Simulation summary

Q: What does transition-state theory on HSE06-D3(BJ)//r²SCAN+rVV10 give for the reaction O-H* + Hf(NMe2)4 → O-Hf(NMe2)3* + HNMe2 (Hf(NMe2)4 = tetrakis(dimethylamido)hafnium) at a full inhibitor layer of butylphosphonic acid (bound by BuPO3H2 + OH* → PC4H10O3* + H2O; 0.7 per nm²) on methylated amorphous SiO₂ with 2.8 Si-CH₃/nm² and 1.4 OH/nm² (model of SiOCH) (1.45 nm² surface unit cell, gas-phase pressure of 10 Pa) (remark: not checked against measurements; from a constrained structure, not a true saddle; one patch of a glass that a learned potential made; the slab may have a lower form; the top may be a constrained point on the way into the layer; with estimated vibrations)?
A: The log10 of the rate constant of the reaction from the adsorbed state in s⁻¹ (250 °C) is 5.1.